GGA-PBEsol predicts that tetragonal SrSi2 (+1.5% (001) biaxial strain) has an a-axis length of 4.464 angstrom, a c-axis lattice parameter of 13.68 angstrom, a D_calc of 3.502 g/cm^3, a mean NN distance of 2.610 angstrom, a minimum first-shell distance around Si of 2.327 angstrom and a longest Si bond length in the first coordination shell of 2.486 angstrom. When SrSi2 (α-ThSi2 type, I41/amd) is measured, the density is 3.51 g/cm³ (high-pressure high-temperature synthesised form, X-ray diffraction). When unstrained SrSi2 (α-ThSi2 type, I41/amd) is measured, a = 4.438, c = 13.83 Å. GGA-PBEsol gives hexagonal Li3Mn2La (P6/mmm, #191) (under uniaxial strain of +1.2% in the [1-100] direction) an a-axis length of 5.211 angstrom, a c-axis lattice parameter of 4.859 angstrom, a D_calc of 3.952 g/cm^3, a mean NN distance of 2.739 angstrom, a minimum first-shell distance around La of 2.994 angstrom and a longest La bond length in the first coordination shell of 2.999 angstrom. GGA-PBE gives trigonal AlGa3N3P (P3m1, #156) (+0.75% (0001) biaxial strain) an a-axis length of 3.387 angstrom, a c-axis lattice parameter of 11.13 angstrom, a D_calc of 4.643 g/cm^3, a mean NN distance of 1.997 angstrom, a minimum first-shell distance around N of 1.896 angstrom and a longest N bond length in the first coordination shell of 2.048 angstrom. GGA-PBE gives trigonal Fe5Dy2Ge8 (P-3m1, #164) an a-axis length of 4.027 angstrom and a c-axis lattice parameter of 16.73 angstrom. PBE+D3(BJ) gives orthorhombic ordered W0.25Mo0.75S2 (Imm2, #44) (+1% (010) biaxial strain) an a-axis length of 3.181 angstrom, a b-axis length of 24.09 angstrom, a c-axis lattice parameter of 5.510 angstrom, a D_calc of 5.727 g/cm^3, a mean NN distance of 2.407 angstrom and a minimum first-shell distance around S of 2.405 angstrom. GGA-PBEsol gives orthorhombic ordered Ga0.75Al0.25P (Amm2, #38) (1.5 GPa) an a-axis length of 3.831 angstrom, a b-axis length of 7.661 angstrom, a c-axis lattice parameter of 10.83 angstrom, a D_calc of 3.764 g/cm^3 and a mean NN distance of 2.344 angstrom. GGA-PBE predicts that orthorhombic ordered Ge0.25Si0.75 (Fmm2, #42) has an a-axis length of 3.913 angstrom, a b-axis length of 9.532 angstrom, a c-axis lattice parameter of 9.648 angstrom, a D_calc of 2.895 g/cm^3, a mean NN distance of 2.383 angstrom and a minimum first-shell distance around Ge of 2.409 angstrom. PBE+U gives orthorhombic CrIr3O6 (Cmmm, #65) an a-axis length of 7.315 angstrom, a b-axis length of 10.10 angstrom and a c-axis lattice parameter of 3.162 angstrom. GGA-PBEsol predicts that hexagonal CoFe7 (P-6m2, #187) has an a-axis length of 2.428 angstrom, a c-axis lattice parameter of 15.38 angstrom, a D_calc of 9.519 g/cm^3 and a mean NN distance of 2.371 angstrom. r²SCAN gives tetragonal NbZr2AlO8 (I-4, #82) (under uniaxial strain of -1% in the [001] direction) an a-axis length of 4.959 angstrom, a c-axis lattice parameter of 10.34 angstrom, a D_calc of 5.619 g/cm^3, a mean NN distance of 1.893 angstrom, a minimum first-shell distance around Zr of 2.107 angstrom and a longest Zr bond length in the first coordination shell of 2.310 angstrom. rev-vdW-DF2 predicts that rhombohedral ordered Si3.5Ge0.5C3 (R3m, #160) has an a-axis length of 3.069 angstrom, a c-axis lattice parameter of 62.88 angstrom, a D_calc of 3.315 g/cm^3, a mean NN distance of 1.929 angstrom, a minimum first-shell distance around Si of 1.883 angstrom and a longest Si bond length in the first coordination shell of 1.901 angstrom. GGA-PBEsol predicts that rhombohedral CuScO2 has an a-axis length of 3.207 angstrom, a c-axis lattice parameter of 16.98 angstrom, a D_calc of 4.627 g/cm^3, a mean NN distance of 1.890 angstrom, a minimum first-shell distance around Sc of 2.111 angstrom and a longest Sc bond length in the first coordination shell of 2.111 angstrom. In experiments on CuScO2 (R-3m), a = 3.22, c = 17.099 Å (delafossite).